1. Zr2TaNbGe2 (space group Immm, No. 71), +3% biaxial strain parallel to (001): PBEsol (remark: without LO-TO splitting) highest Γ-point phonon frequency 246 cm^-1
2. Ga4AlP4As (space group I-4m2, No. 119): r2SCAN ΔEf -0.55 eV/atom
3. Sr2CdTeO6 (space group Fm-3m, No. 225): r2SCAN electron effective mass m* 0.27 m0
4. Mg2InNbO6 (space group R3, No. 146), constrained to the Mg2LaNbO6 lattice: PBEsol frequency of the lowest Γ-point optical mode (negative values denote imaginary frequencies) 145.2 cm^-1
5. ordered MgSe0.5Te0.5 (space group P4/mmm, No. 123): PBEsol VRH shear modulus G 37.43 GPa, E_VRH 91.88 GPa, E − E(R3m) 4.07 meV per atom, νH 0.228, polycrystalline longitudinal sound velocity 4.814 km/s
6. SrNiF6 (space group R-3m), -4.5% biaxial strain in the (11-20) plane, other dimensions held: PBE0 calculated minimum vertical band gap 4.534 eV
7. Y2Sc2AlN5 (space group R3m, No. 160), uniaxial strain ε = +2% along [1-100]: HSE06 a 3.283 Å, c lattice constant 39.34 Å, ρ 5.018 g/cc, mean nearest-neighbour distance 2.257 Å, smallest first-neighbour distance of scandium 2.254 Å, longest Sc–neighbour distance in the first coordination sphere 2.322 Å
8. Mg2Hg5S7 (space group R3m, No. 160), sheared by +1.5% between the [0001] and [1-100] axes: r2SCAN frequency of the lowest Γ-point optical mode (negative values denote imaginary frequencies) 15.61 cm^-1
9. w-boron monoarsenide, uniaxial strain ε = -1.5% along [0001]: r2SCAN ⟨ε⊥⟩ 0.091 %
10. orthorhombic nickel monogermanide: PET-OMAD-S (machine-learned potential) (remark: without LO-TO splitting) highest Γ-point phonon frequency 277 cm^-1
11. CaMgAu2 (space group P4/mmm, No. 123), sheared by +3.6% between the [100] and [001] axes: vdW-DF (remark: without LO-TO splitting) highest Γ-point phonon frequency 226 cm^-1
12. TaGeAs (space group P3212): r2SCAN volume 16.4 A^3/atom
13. lanthanum orthoniobate (LaNbO4) (space group P2/c, No. 13), constrained to the LuNbO4 lattice: r2SCAN mean nearest-neighbour distance 1.941 Å, average of the 8 shortest interatomic distances from the La site 2.359 Å
14. Ag5InGe (space group P4/mmm, No. 123): LDA density of electronic states g(E) within roughly 0.2 eV on either side of the Fermi level 0.354 states/eV per atom
15. Mn2OsSi (space group Pmmm, No. 47), +2.4% biaxial strain parallel to (100): LDA (remark: doubtful) calculated band gap 0.00 eV
16. GaBr2I (space group P6_3/mmc, No. 194), -1.5% biaxial strain parallel to (11-20): r2SCAN volume 41.2 A^3/atom